DFT results

We ran r2SCAN+rVV10 on a Zn atom (in HOZn; bonded to O, and to 2 O of the surface) of the adsorbed product of the step O-ZnEt* + H2O → O-Zn(OH)* + C2H6 (earlier: ZnEt2 binds at O-H and loses Et as C2H6) on hydroxylated rutile SnO₂(110) slab, 4.7 terminal OH and 4.7 μ-OH per nm² (adsorbed at a surface density of 0.78 × 10¹⁴ per cm²) (remark: the product may have lower forms) and found that its interatomic distance between bonded Zn and O atoms is 1.80 Å, its smallest r(Zn–O) to a substrate atom is 1.90 Å, its largest Zn(adsorbate)–O(surface) bond distance is 1.96 Å and its height along the surface normal, measured from the adsorbate-free slab's topmost heavy atom is 0.6 Å.